- pair of neutral Br and Pt atoms in vacuum, in the lowest electronic state located: scalar-relativistic r2SCAN HOMO eigenvalue at an interatomic distance of 0.8 Å -3.49 eV, HOMO eigenvalue at an interatomic distance of 0.9 Å -5.65 eV, HOMO eigenvalue at an interatomic distance of 1 Å -5.91 eV, HOMO eigenvalue at an interatomic distance of 1.1 Å -5.44 eV, HOMO eigenvalue at an interatomic distance of 1.2 Å -5.23 eV, HOMO eigenvalue at an interatomic distance of 1.3 Å -5.10 eV
- pair of neutral Ir and Tl atoms in vacuum, in the lowest electronic state located: scalar-relativistic r2SCAN HOMO eigenvalue at an interatomic distance of 1.6 Å -4.94 eV, HOMO eigenvalue at an interatomic distance of 1.8 Å -4.87 eV, HOMO eigenvalue at an interatomic distance of 2 Å -4.80 eV, HOMO eigenvalue at an interatomic distance of 2.2 Å -4.70 eV, HOMO eigenvalue at an interatomic distance of 2.4 Å -4.87 eV
- pair of neutral Ne and Nb atoms in vacuum, in the lowest electronic state located: scalar-relativistic r2SCAN HOMO eigenvalue at an interatomic distance of 1.1 Å -3.80 eV, HOMO eigenvalue at an interatomic distance of 1.2 Å -3.49 eV, HOMO eigenvalue at an interatomic distance of 1.3 Å -3.45 eV, HOMO eigenvalue at an interatomic distance of 1.4 Å -2.42 eV, HOMO eigenvalue at an interatomic distance of 1.5 Å -2.68 eV, HOMO eigenvalue at an interatomic distance of 1.6 Å -2.93 eV
- pair of neutral H and Cl atoms in vacuum, in the lowest electronic state located: scalar-relativistic r2SCAN HOMO eigenvalue at an interatomic distance of 0.05 Å -10.58 eV, HOMO eigenvalue at an interatomic distance of 0.07 Å -10.46 eV, HOMO eigenvalue at an interatomic distance of 0.1 Å -10.33 eV, HOMO eigenvalue at an interatomic distance of 0.125 Å -10.28 eV, HOMO eigenvalue at an interatomic distance of 0.15 Å -10.25 eV, HOMO eigenvalue at an interatomic distance of 0.2 Å -10.22 eV
- an isolated pair of neutral Ca and Pd atoms, lowest electronic state found: scalar-relativistic r2SCAN HOMO eigenvalue at an interatomic distance of 0.25 Å -8.04 eV, HOMO eigenvalue at an interatomic distance of 0.3 Å -7.67 eV, HOMO eigenvalue at an interatomic distance of 0.35 Å -6.40 eV, HOMO eigenvalue at an interatomic distance of 0.4 Å -5.27 eV, HOMO eigenvalue at an interatomic distance of 0.45 Å -2.43 eV, HOMO eigenvalue at an interatomic distance of 0.5 Å -2.35 eV
- pair of neutral Ag and Au atoms in vacuum, in the lowest electronic state located: scalar-relativistic r2SCAN HOMO eigenvalue at an interatomic distance of 0.4 Å -4.33 eV, HOMO eigenvalue at an interatomic distance of 0.45 Å -5.08 eV, HOMO eigenvalue at an interatomic distance of 0.5 Å -6.14 eV, HOMO eigenvalue at an interatomic distance of 0.6 Å -5.92 eV, HOMO eigenvalue at an interatomic distance of 0.7 Å -6.18 eV, HOMO eigenvalue at an interatomic distance of 0.8 Å -6.38 eV
- pair of neutral Pd and Ba atoms in vacuum, in the lowest electronic state located: scalar-relativistic r2SCAN HOMO eigenvalue at an interatomic distance of 0.8 Å -2.76 eV, HOMO eigenvalue at an interatomic distance of 0.9 Å -2.77 eV, HOMO eigenvalue at an interatomic distance of 1 Å -3.19 eV, HOMO eigenvalue at an interatomic distance of 1.1 Å -3.26 eV, HOMO eigenvalue at an interatomic distance of 1.2 Å -3.19 eV, HOMO eigenvalue at an interatomic distance of 1.3 Å -3.11 eV
- pair of neutral Tc and La atoms in vacuum, in the lowest electronic state located: scalar-relativistic r2SCAN HOMO eigenvalue at an interatomic distance of 0.8 Å -2.54 eV, HOMO eigenvalue at an interatomic distance of 0.9 Å -2.33 eV, HOMO eigenvalue at an interatomic distance of 1 Å -3.06 eV, HOMO eigenvalue at an interatomic distance of 1.1 Å -3.77 eV, HOMO eigenvalue at an interatomic distance of 1.2 Å -5.26 eV, HOMO eigenvalue at an interatomic distance of 1.3 Å -5.11 eV
- pair of neutral Na and K atoms in vacuum, in the lowest electronic state located: scalar-relativistic r2SCAN HOMO eigenvalue at an interatomic distance of 0.4 Å -4.41 eV, HOMO eigenvalue at an interatomic distance of 0.45 Å -4.87 eV, HOMO eigenvalue at an interatomic distance of 0.5 Å -4.29 eV, HOMO eigenvalue at an interatomic distance of 0.6 Å -3.38 eV, HOMO eigenvalue at an interatomic distance of 0.7 Å -2.37 eV, HOMO eigenvalue at an interatomic distance of 0.8 Å -3.55 eV
- pair of neutral Ca and Re atoms in vacuum, in the lowest electronic state located: scalar-relativistic r2SCAN HOMO eigenvalue at an interatomic distance of 0.7 Å -4.34 eV, HOMO eigenvalue at an interatomic distance of 0.8 Å -5.27 eV, HOMO eigenvalue at an interatomic distance of 0.9 Å -5.60 eV, HOMO eigenvalue at an interatomic distance of 1 Å -4.92 eV, HOMO eigenvalue at an interatomic distance of 1.1 Å -4.60 eV, HOMO eigenvalue at an interatomic distance of 1.2 Å -4.43 eV
- pair of neutral Ru and Rh atoms in vacuum, in the lowest electronic state located: scalar-relativistic r2SCAN HOMO eigenvalue at an interatomic distance of 0.3 Å -3.25 eV, HOMO eigenvalue at an interatomic distance of 0.35 Å -4.86 eV, HOMO eigenvalue at an interatomic distance of 0.4 Å -4.16 eV, HOMO eigenvalue at an interatomic distance of 0.45 Å -4.82 eV, HOMO eigenvalue at an interatomic distance of 0.5 Å -4.91 eV, HOMO eigenvalue at an interatomic distance of 0.6 Å -4.21 eV
- an isolated pair of neutral S and Ge atoms, lowest electronic state found: scalar-relativistic r2SCAN HOMO eigenvalue at an interatomic distance of 1.1 Å -4.64 eV, HOMO eigenvalue at an interatomic distance of 1.2 Å -5.07 eV, HOMO eigenvalue at an interatomic distance of 1.3 Å -5.49 eV, HOMO eigenvalue at an interatomic distance of 1.4 Å -5.87 eV, HOMO eigenvalue at an interatomic distance of 1.5 Å -6.21 eV, HOMO eigenvalue at an interatomic distance of 1.6 Å -6.49 eV